Simulation summary

Formula	Case	Method	Remark	Result
a-Si₃N₄ with an areal density of 4.3 per nm² for NH₂ and 4.3 per nm² for NH	reaction Ru(tmm)(CO)3 → Ru(tmm)(CO)2* + CO (Ru(tmm)(CO)3 = tricarbonyl(trimethylenemethane)ruthenium) at a full inhibitor layer of pinacolborane (bound by HBpin + H* → BC6H12O2* + H2; 1.7 per nm²), less one molecule per cell,, 1.16 nm² supercell	ωB97M-V//r2SCAN+rVV10	not checked against measurements; an unconfirmed saddle; its edge-sharing tetrahedra may be unusually reactive; one patch of a glass that a learned potential made; the slab has a lower form	energy of the transition state with respect to the separated reactants 0.82 eV; activation barrier from the adsorbed state 1.72 eV; ΔETS, inhibited minus uninhibited surface, each at its best site -0.03 eV
a-HfO₂ with 6.7 F/nm²	tetrakis(ethylmethylamido)hafnium adsorbed, 1.19 nm² supercell, gas pressure 10 Pa	transition-state theory on HSE06-D3(BJ)//r2SCAN+rVV10	not checked against measurements; crowded by its periodic images; one patch of a glass that a learned potential made; the slab has a lower form	log10(equilibrium coverage) of the molecularly adsorbed species at 250 °C, as a fraction of sites and with reactions neglected 0.0
pristine W(110)	reaction [C4H9S]* + AlCl3 → Cl* + [C4H9S]AlCl2* at a full inhibitor layer of butanethiol (bound by BuSH → C4H9S* + ½ H2; 6.1 per nm²), 1.48 nm² supercell	r2SCAN+rVV10	not checked against measurements; from a constrained structure, not a true saddle; the top may be a constrained point on the way into the layer	energy of the transition state with respect to the separated reactants 2.46 eV
amorphous Al2O3 with 7.2 OH per nm², carrying the product of O-H* + Ru(acac)2(CO)2 → O-Ru(acac)(CO)2* + Hacac	reaction Ru(acac)(CO)2* + H2 → RuH(CO)2* + Hacac, 2.22 nm² supercell	r2SCAN+rVV10	one patch of a glass that a learned potential made; the slab has a lower form	atoms-in-molecules (AIM) charge of the reacting Ru atom at the transition state 1.20 e
bare TiN(100)	reaction Ru(EtCp)2 → C14H17Ru* + H* (by C-H scission, on the surface's metal atoms; Ru(EtCp)2 = bis(ethylcyclopentadienyl)ruthenium) at a full inhibitor layer of (dimethylamino)dimethyl(octyl)silane (bound by SiMe2(nOct)(NMe2) → SiC12H28N* + ½ H2; 1.1 per nm²), less one molecule per cell,, 1.78 nm² cell, gas at 10 Pa	transition-state theory on optB88-vdW//r2SCAN+rVV10	not checked against measurements; its electronic state is in doubt; with estimated vibrations	Arrhenius activation energy of the reaction from the adsorbed state at 250 °C 1.39 eV; log10 of the rate constant from the adsorbed state in s⁻¹ at 250 °C 0.1; common logarithm of the rate coefficient for the reverse process (per second) at 250 °C 5.6; log10 γ (γ = reaction probability per collision) at 250 °C -5.6
AlN(0001) with its topmost Al atoms 75% NH₂-capped and 25% NH₃-capped, following MoOF₄ chemisorption via N-H* + MoOF₄ → N-MoOF₃* + HF	reaction MoOF3* + H2 → MoHF3(OH)*, 1.00 nm² supercell	r2SCAN+rVV10	the polar slab has an unscreened field; the precursor's own reaction is doubtful; the reference surface relaxed to a lower form	product-state length of the newly formed H–O bond 0.97 Å; product-state length of the newly formed Mo–H bond 1.66 Å
bare cubic TaN(100), distorted	reaction Mo(cht)(CO)3 → MoC10H8O3* (in which its C bonds to the surface's N; Mo(cht)(CO)3 = tricarbonyl(cycloheptatriene)molybdenum), 1.54 nm² cell	RPBE//r2SCAN+rVV10	not checked against measurements; a structure isn't fully relaxed; its electronic state is in doubt; the ideal slab's distortion is peculiar to this cell	ΔE_rxn (separated reactants → adsorbed products, surface annealed) -0.85 eV
clean tungsten-terminated WC(0001)	reaction HfCl4 → HfCl3* + Cl* at a full inhibitor layer of aniline (bound by aniline → C6H6N* + ½ H2; 3.4 per nm²), 0.88 nm² supercell	r2SCAN+rVV10	not checked against measurements; the inhibitors move aside, over an unknown barrier; the layer has a lower form	energy of the transition state with respect to the separated reactants 0.16 eV; activation barrier from the adsorbed state 1.12 eV; reaction energy to the adsorbed products, relative to the separated reactants -2.05 eV